- Ni2TaZrGe4 (P4mm): PBEsol cell volume per atom 15 Å^3/atom